Simulation summary

| Crystal | Space group | Method | Formation energy [eV/atom] |
|---|---|---|---|
| As2S2Se | C2, no. 5 | rev-vdW-DF2 | -0.14 |
| lutetium arsenate | I41/amd, no. 141 | hybrid DFT (HSE06) | -2.46 |
| F11KMgZr2 | Cm, no. 8 | DFT (r2SCAN) | -3.88 |
| LiMg2PS | P3m1, no. 156 | DFT (r2SCAN) | -1.15 |